Computed values

Task: estimate the r²SCAN result for Mn5P2Se2 (space group Pccm, orthorhombic).
Answer: theoretical least direct gap 1.17 eV

Task: estimate the r2SCAN+D4 result for O2H4SeBr2 (space group P1).
Answer: formation energy -0.69 eV/atom

Task: estimate the GGA-PBE result for Ti6OsIr (space group Pm-3).
Answer: formation energy -0.44 eV/atom

Q: What does r2SCAN+rVV10 give for ScTeI (space group R3m)?
A: The formation energy is -1.41 eV/atom.

Q: What does r²SCAN give for CsRuCl6 (space group R-3m)?
A: The volume is 30.0 Å³/atom.

Task: estimate the r²SCAN result for HMn3Ru (space group Cmcm, orthorhombic).
Answer: density 7.74 g/cm³, energy above competing phases 33 meV/atom, cohesive energy 3.75 eV/atom and states at Fermi level 0.47 per eV per atom

Q: What does HSE give for CsICl4 (space group I4/mcm)?
A: The theoretical least direct gap is 3.55 eV.

Q: What does GGA-PBE give for tetragonal CsAuI3 (space group I4/mmm)?
A: The net magnetic moment is 0.00 μB/atom.

Q: What does r²SCAN give for BaNaO6Ta2 (space group P4/mmm, tetragonal)?
A: The volume is 13.0 Å³/atom.

Task: estimate the r²SCAN result for AgO2Tl (space group P63/mmc, hexagonal).
Answer: theoretical band gap 0.00 eV

Q: What does r²SCAN give for RbCuCdS2 (space group P3m1) (no spin)?
A: The density is 4.58 g/cm³ and the cohesive energy is 3.14 eV/atom.

Q: What does r2SCAN+rVV10 give for K2MgNi3O8 (space group C2/m, monoclinic)?
A: The formation energy is -1.49 eV/atom.

Q: What does GGA-PBE give for CsK (space group Cmcm, orthorhombic)?
A: The volume is 95.1 Å³/atom.

Q: What does r2SCAN+rVV10 give for Cs2TeI4 (space group P4/mmm)?
A: The formation energy is -1.07 eV/atom.

Q: What does GGA-PBE give for GeLi3NaO4 (space group Ama2, orthorhombic)?
A: The formation energy is -1.90 eV/atom.

Task: estimate the r2SCAN+D4 result for F6HNS2 (space group P1, triclinic).
Answer: volume 14.0 Å³/atom

Task: estimate the GGA-PBE result for CaLi (space group Cmcm, orthorhombic).
Answer: formation energy 0.03 eV/atom

Task: estimate the r²SCAN result for NiRb3S3 (space group C2/m, monoclinic).
Answer: density 3.18 g/cm³, energy above competing phases 32 meV/atom and cohesive energy 3.25 eV/atom

Task: estimate the r²SCAN result for H3Ti4 (space group P42/mmc, tetragonal).
Answer: net magnetic moment 0.00 μB/atom

Q: What does r2SCAN+rVV10 give for AlCdCl4 (space group P-1, triclinic)?
A: The formation energy is -1.58 eV/atom.

Q: What does GGA-PBE give for BGe3Ta5 (space group P63/mcm, hexagonal) (spin-restricted)?
A: The volume is 15.4 Å³/atom.

Q: What does r²SCAN give for Li4SiTe4 (space group I-42m, tetragonal)?
A: The density is 3.63 g/cm³ and the cohesive energy is 3.00 eV/atom.

Q: What does r²SCAN give for Zr4AlAs (space group I422)?
A: The formation energy is -0.76 eV/atom.

Task: estimate the r²SCAN result for Ca5Mn3O24Tc8 (space group R3, rhombohedral).
Answer: lead of parallel spins over the best other order -206 meV per magnetic atom